First-principles data

Calculations on the (10-10) face of In₆PN₅ (space group P31m) (5.5 Å slab) with GGA-PBEsol yield an electron affinity (EA) of 4.42 eV.

Calculations on the (11-20) face of strontium lead chloride SrPbCl₄ (space group R-3m) (10.0 Å slab) with PBE0@PBE yield an electron affinity (EA) of 2.09 eV.

With r²SCAN+D4, we obtain for a (110) film of aluminum phosphide AlP (ca. 8 Å thick, outermost phosphorus exchanged for antimony) an electron affinity (EA) of 4.19 eV.

With PBE+D3(BJ), we obtain for the (100) face of zinc tin nitride ZnSnN₂ (space group Pca2₁) (11.8 Å slab) an electron affinity (EA) of 5.01 eV.

Calculations on Te replacing S (TeS) in a sheet of indium sulfide InS (1-in-18 replacement) with GGA-PBE (remark: doubtful) yield an electron affinity (EA) of 4.57 eV.

Calculations on the (100) face of scandium aluminum nitride Sc₂AlN₃ (space group Cmc2₁) (10.6 Å slab) with LDA yield an electron affinity (EA) of 2.09 eV.

Calculations on the (100) face of cristobalite-type BAsO₄ (4.6 Å slab) with PBE0@PBE yield an electron affinity (EA) of 2.66 eV.

Calculations on a neutral Hf vacancy (VHf) in a sheet of hafnium sulfide HfS₂ (cell size N_atoms = 36) with HSE06@PBE yield an electron affinity (EA) of 4.70 eV.